Co2Ir (Cmcm)
functional: DFT (r2SCAN)
volume: 12.1 Å³ per atom

Ti6Pd7Al16 (Fm-3m)
functional: DFT (r2SCAN)
volume: 15.5 Å³ per atom